* Cs2NbV3F12 [R-3m]: r²SCAN+U net magnetization 0.56 Bohr magnetons per atom
* ScMnPt2 [P4/mmm]: r2SCAN net magnetization 0.00 Bohr magnetons per atom